Computed values

We ran HSE06-D3(BJ)//r²SCAN+rVV10 with a ωB97M-V cluster correction on the reaction N-H* + Mg(EtCp)2 → N-Mg(EtCp)* + EtCpH (first ligand exchange) on β-Si3N4(0001) with 6.0 NH2 and 6.0 NH per nm² (1.50 nm² cell) (remark: not checked against measurements; includes a rearrangement after desorption) and found that its desorption energy of the gas-phase product is -0.05 eV.

When the 12 Ga atoms in amorphous indium gallium zinc oxide with an atomic ratio of In:Ga:Zn = 1:1:4 (defect-free, melt-quenched sample 6) is calculated with r²SCAN with semicore states (remark: such values missed their lab check; a learned potential made the glass), the all-site mean magnitude of C_Q (eQV_zz/h) for ⁷¹Ga is 15.9 MHz, the mean absolute ⁷¹Ga C_Q of the 9 GaO4 sites is 16.2 MHz and the mean absolute ⁷¹Ga C_Q of the 3 GaO5 sites is 14.9 MHz.

When the SiH2Cl/WSi2(112) adsorption system (tetragonal phase, Si-terminated, 9.6 Si/nm² preadsorbed) (1.24 nm² surface supercell) is calculated with rev-vdW-DF2 (remark: the surface itself rearranges), the net charge of the adsorbed species by Bader analysis is -0.15 e, the ΔΦ_ads is 0.04 eV and the highest harmonic wavenumber of the adsorbate is 2124 cm⁻¹.

We ran DFT (PBEsol) on Be/Ti co-doped rocksalt GaN with 16.7% Be and 16.7% Ti on the cation sites (cell and ions relaxed to zero stress, single Ga32Be8Ti8N48 SQS cell) (remark: not checked against measurements) and found that its lattice parameter a is 4.209 Å.

When the dissociation of adsorbed MoO2Br2 into adsorbed MoO2Br and Br on Br-precovered Mo(321) (6.3 Br atoms per nm²) (1.11 nm² surface supercell) is calculated with RPBE//rev-vdW-DF2 (remark: the layer rearranges into a higher form than its reference, and a lower one may exist; the saddle has no imaginary mode on a rigid slab), the activation energy from the adsorbed reactant is 0.42 eV.

When tin-site nickel (Ni_{Sn}) in tetragonal rutile SnO2 (charge -2, spin 1, about D2h symmetry, nucleus: O with 2 Sn at 1.99 to 2.01 Å and 1 Ni at 2.09 Å, 2.09 Å from the atom with the most spin, mean of 4 alike) is calculated with r²SCAN on HSE06 geometries (remark: in a test radical the isotropic part was over 25% off the all-electron value), the isotropic part of the ¹⁷O hyperfine tensor is -24.2 MHz and the A_dip(¹⁷O) (A∥ = A_iso + 2A_dip) is -4.17 MHz.

When the etch step *OH + *OH → *O + H2O(g) (H2O forming from OH and a neighbouring OH; once the site has reacted with 2 HBr) on bare NiO(100) (1.38 nm² cell) is calculated with rev-vdW-DF2//r²SCAN+rVV10 (remark: not checked against measurements; no Hubbard U; other bonds change too; the initial surface may have a lower form), the ΔE_rxn (to separated products) is 0.51 eV.

We ran HSE06 ΔSCF on r²SCAN+rVV10 geometries on an O atom (bonded to C and Hf; one of 2 alike) of intact adsorbed Hf(OtBu)4 on hydroxylated m-HfO2(-111) slab with 2.3 singly coordinated and 2.3 bridge-bonded OH groups per nm² of surface (coverage 0.57 × 10¹⁴ cm⁻²) (remark: its lab check passed, but had no case like this) and found that its O 1s core ionization energy (relative to the vacuum level of the surface with no adsorbate, calibrated using one experimental peak) is 535.41 eV and its O 1s CLS relative to the substrate component is 0.22 eV.